Computed values

r²SCAN predicts that hexagonal Al3In2La3Rh (P-62m) has an interband ε2 (3 eV) of 14 and an interband ε2 (5 eV) of 8.6.
r2SCAN+rVV10 predicts that trigonal AuInSb (P3m1) has an interband ε2 (0.5 eV) of 50, an interband ε2 (0.75 eV) of 43, an interband ε2 (1 eV) of 38, an interband ε2 (1.25 eV) of 39, an interband ε2 (1.5 eV) of 37 and an interband ε2 (2 eV) of 24.